wurtzite GaN (P63mc), Zn on Ga's site next to interstitial Be, charge +1, Cs symmetry, local vibrational mode: the 6th highest of 7, mostly of atoms other than the defect's Be, in a phonon gap by r2SCAN => fractional contribution to the mode's kinetic energy from the larger contributor of 2 nitrogen atoms 1.65 Å from the defect's beryllium 0.38, kinetic energy distribution (KED) fraction for the more weakly contributing of 2 N atoms located 1.65 Å from the defect Be 0.37, fraction of the mode's kinetic energy localized on the defect's Be atom 0.07, higher of the kinetic energy distribution (KED) fractions for the 2 gallium atoms 2.27 Å from the defect's beryllium 0.05, lower of the kinetic energy distribution (KED) fractions for the 2 gallium atoms 2.27 Å from the defect's beryllium 0.04